| crystal | space group | system | functional | remark | result |
|---|---|---|---|---|---|
| Cd6SnS3Se4 | Cm, no. 8 | -2% biaxial strain in the (001) plane | GGA-PBEsol | - | average volume per atom 21.3 Å³ per atom |
| MgMnSTe | P4/mmm, no. 123 | - | HSE | not the ground state | total magnetic moment per atom 1.24 Bohr magnetons per atom |